DFT results

crystal	symmetry	system	expt.	theory	remark	result
Al2Cu4Ni (010)	Cm	5.4 Å slab	-	DFT (PBEsol)	doubtful	D(E) averaged from about 0.2 eV below to about 0.2 eV above E_F 0.373 states/eV per atom
InRhIrZr	I-4m2	Ni_Ir, on 1 of 8 sublattice sites	-	HSE12s	-	D(E) averaged from about 0.4 eV below to about 0.4 eV above E_F 0.273 states/eV per atom
GaHfSc2	P4/mmm	-	-	DFT (PBEsol)	-	bulk modulus 85 GPa
WFe3	Pm-3m	-	-	WC	-	D(E) averaged from about 0.4 eV below to about 0.4 eV above E_F 1.080 states/eV per atom; spin polarization near the Fermi level -31.72 %; largest on-site spin moment 0.651 μB
Nb8V	I4/mmm	neutral Nb vacancy (14-fold site), 27-atom cell, V-rich	-	DFT (PBEsol)	-	formation energy E_f 3.10 eV
Cu3AsS4	P-43m	Ga_Cu, on 1 of 12 sublattice sites	-	r2SCAN+SOC	-	D(E) averaged from about 0.4 eV below to about 0.4 eV above E_F 0.343 states/eV per atom
Pb2O3	P21/c	-	-	HSE06 hybrid DFT	-	calculated electronic band gap 2.08 eV
GaAl5Co5	Imm2	-	-	DFT (PBEsol)	-	D(E) averaged from about 0.4 eV below to about 0.4 eV above E_F 0.470 states/eV per atom; ΔE_mix vs. Immm Co5Ga6 and Immm Co5Al6 -8.279 meV atom⁻¹
wurtzite GaP	P63mc	(11-20) surface, 3.8 Å film	GaP (F-43m): electron affinity 3.7 eV	DFT-LDA	-	EA 3.89 eV
Ba2GeAs2	P21/c	Se_As (site 2 of 2), on 1 of 16 sublattice sites	-	AM05	-	total magnetization of the cell 0.924 μB; largest on-site spin moment 0.140 μB
Pt3CaP (100)	I4mm	8.0 Å slab	-	r2SCAN+SOC	-	WF 3.94 eV
La2Se3	P21/m	(100) surface, 8.2 Å film	-	HSE06 hybrid DFT	-	specific surface energy 0.42 J/m2
Nb6Mg3O11	P-3m1	-	-	GW (G0W0@HSE06)	-	calculated max. energy gap near E_F 1.485 eV; calculated energy of the lowest unoccupied state relative to the highest occupied state 1.485 eV
PdNi2Al3	P4/mmm	(101) surface, 11.1 Å film	-	MS0	-	D(E) averaged from about 0.2 eV below to about 0.2 eV above E_F 0.460 states/eV per atom
Ag2V3 (110)	I4/mmm	8.5 Å slab	-	HSE06 hybrid DFT	-	calculated electronic band gap 0.00 eV
RuCo3Si8	Fmmm	neutral Co vacancy (site 1 of 2), 24-atom cell	-	r2SCAN+rVV10	-	D(E) averaged from about 0.4 eV below to about 0.4 eV above E_F 0.368 states/eV per atom